Simulation summary

rev-vdW-DF2 predicts that atomic Cl adsorbed on Si-terminated CoSi2(111) precovered with 4.0 (Cp) per nm² (1.49 nm² cell) (remark: the surface itself rearranges; the layer rearranges into a lower form than its reference) has a sum of net atomic Bader charges over the adsorbate of -0.72 e, an adsorption-induced work function change of 0.04 eV and a highest unscaled harmonic adsorbate frequency ω_max of 262 cm^-1.